Simulation summary

The reaction C3H9OSi* + H* → C3H10OSi at a full inhibitor layer of (diethylamino)trimethylsilane (bound by SiMe3(NEt2) + H* → SiC3H9* + C4H11N; 2.8 per nm²) on a-SiO2 (4.1 OH/nm²) (1.45 nm² of surface per supercell) was studied in transition-state theory on optB88-vdW//r2SCAN+rVV10 (remark: r2SCAN+rVV10 missed its lab check on layers' densities and losses; one patch of a glass that a learned potential made; the slab has a lower form; with estimated vibrations), where its activation energy from the local Arrhenius slope for gaseous product desorption at 250 °C equals 0.73 eV and its log10 k_des (k_des in s⁻¹) for the gaseous product at 250 °C equals 10.4.
Si on Hf's site paired with one Hf vacancy in HfSi (Pnma) was studied in r2SCAN (remark: not checked against measurements; a lower path may exist), where its activation volume of migration along the c axis equals 9.0 Å3, its Vineyard prefactor of the jump rate, c-axis hop equals 3.3 THz and its magnitude of the imaginary frequency at the saddle point along c equals 1.1 THz.
Within B3LYP-D4/C-PCM, the first transition state for Ga–As bond cleavage in GaCl2(H2O)-AsH2 (GaAs cluster model) by HBr in water (3 further explicit waters, etchant at 1 mol/L, its parts already together, a path on which the metal first binds the new group; at this point: H transfer) is found to have a length of the Ga–As bond to the leaving group of 2.428 Å and an abs(ν_imag) of 1009 cm-1.
substitutional titanium at the Zr site in the 180° polarization domain wall lying on (010) in Pca2_1 ZrO2 (tetragonal mode preserved across the wall, polar layers in registry, charge state 0, defect at (0, 0, 0) in the nonpolar parent cell, one defect per 54 Å² of wall, wall motion with O remaining inside its cation tetrahedron) was studied in LDA on r2SCAN+rVV10 geometries (remark: not checked against measurements), where its energy barrier for the domain wall to step through the defect in the easier direction equals 0.092 eV, its Ea for the wall step through the defect, harder direction equals 0.144 eV, its overall energy barrier for the domain wall to pass the defect, easier direction equals 0.266 eV, its maximum cumulative energy rise as the domain wall passes the defect, harder direction equals 0.267 eV and its barrier to domain-wall motion in the defect-free reference, same wall area equals 0.174 eV.
a (110)-oriented TiO2/ZrO2 superlattice in the rutile structure (repeated bilayer of 2 and 2 cation planes, free of stress, P-1 structure, ideal rutile basis ordered so that a ≤ b, constant-strain monodomain values at 0 K) was studied in PBEsol (remark: the same calculation in r2SCAN+rVV10 missed its lab check; undoped rutile TiO2 comes out much too soft), where its lowest eigenvalue of ε(0) equals 26.5, its principal static dielectric constant ε2 (ε1 ≤ ε2 ≤ ε3) equals 55.4 and its max. principal static k-value equals 86.5.
Within harmonic transition-state theory on RPBE//rev-vdW-DF2, bond scission in Mo(NH3)Cl4* to give MoCl4* and NH3* on a β-Mo2N(001) slab terminated by Mo and N atoms (remark: the program warned about an electronic state; only an estimate, as no saddle converged) is found to have a base-10 logarithm of the per-site reverse rate constant in s⁻¹ at 300 °C and unit coverages of 6.8.
Within rev-vdW-DF2//r2SCAN+rVV10, the removal of one surface atom as SiBr2(g) on HBr/Si(100) at a coverage of 3.4 HBr per nm², starting from the clean p(2×2) buckled-dimer surface (periodic surface cell, 1.18 nm² in area) (remark: not checked against measurements; an upper bound) is found to have an E_rem, lowest value among the sites found, any ligands sourced from the surface of 5.43 eV.
Within r2SCAN on HSE06 geometries, C on O's site next to a vacancy of O in monoclinic ZrO2 (P21/c) (charge -1, spin 1/2, on the O site with 4 Zr at a mean 2.21 Å and the O site with 3 Zr at a mean 2.09 Å, about C1 symmetry, nucleus: Zr with 7 O at 2.06 to 2.28 Å, 3.39 Å from the atom with the most spin) (remark: not checked against measurements) is found to have a CQ(⁹¹Zr) of -24.5 MHz.
A Zn atom (neighbours O at 1.96, 1.97, 1.99 and 2.03 Å; nearest metal Zn at 2.63 Å; 2.59 Å from the defect) at interstitial H (charge +1; as a hydroxyl; nearest metals Zn at 2.4 Å, Zn at 2.6 Å, Zn at 2.6 Å, Zn at 2.6 Å and Zn at 2.7 Å) in amorphous gallium-zinc oxide (1:5 Ga:Zn) was studied in r2SCAN (remark: such values missed their lab check; a learned potential made the glass), where its ⁶⁷Zn quadrupolar coupling constant C_Q equals 14.1 MHz and its asymmetry parameter of the nuclear quadrupole interaction equals 0.15.
the aqueous cleavage of the Hf-O bond of Hf(OH)3-OTi(OH)3 (a cluster model of doped or mixed HfO2) by HF (3 extra explicit H2O, [etchant] = 1 M, incoming ligand coordinates to the metal first) was studied in LC-ωPBE-D3(BJ)/SMD//B3LYP-D4 (remark: this method missed its lab check; the metal has fewer neighbors than in many solids, so may react far more easily than its film; the metal may hold too few waters; ωB97M-V's barriers on metals are below measured ones; forms with a further bridge, which can be much lower, were left out), where its Gibbs free energy of activation ΔG‡ at 25 °C for the greatest climb from the reactants or any previously reached minimum equals 69.7 kJ mol⁻¹ and its per-bond log10 TST rate (rate in s⁻¹) for 1 M etchant at T = 25 °C equals 0.6.
The band of the bend of GeH bonded to three Ge (2 modes per cell) at the reacting site before the step I* + H* → HI(g) (at facing atoms of two dimer rows (Ge-I and Ge-H)) on otherwise uncovered (001) face of germanium in its 2×1 reconstruction (computational cell 2.6 nm² in area) was studied in r2SCAN+rVV10 (remark: not checked against measurements; this method's intensities are noisy on Si and Ge, and weak ones by twofold or more), where its surface-normal component of the infrared intensity per cell equals 0.1 km/mol.
the aqueous cleavage of the Si-O bond of Si(OH)F2-OSiH3 (a cluster model of SiO2) by water (helped by H3PO4) (3 further explicit waters, etchant at 1 mol/L, associative path) was studied in r2SCAN-D4/SMD//B3LYP-D4 (remark: this method missed its lab check), where its Gibbs free energy of activation ΔG‡ at 25 °C for the greatest climb from the reactants or any previously reached minimum equals 50.2 kJ mol⁻¹ and its per-bond log10 TST rate (rate in s⁻¹) for 1 M etchant at T = 25 °C equals 4.0.